According to DFT (PBEsol), the step along [011] on the (100) surface of Ir (Fm-3m) (unreconstructed, one layer high) (remark: not checked against measurements; not converged with the slab's thickness or the k-mesh; fitted to a few narrow terraces) has a step interaction parameter A (E_int/L = A/w² for step length L and terrace width w) of 317 meV Å.

At the r2SCAN+rVV10 on rescaled PBEsol geometries level, the step running along the [-12-10] direction on the (10-10) facet of Ru (ruthenium) (P63/mmc) (not reconstructed, height of one monolayer) (remark: not checked against measurements; run without spin, though a magnetic state lies lower; not resolved from the numerical error) shows a step interaction parameter A (E_int/L = A/w² for step length L and terrace width w) of 331 meV Å.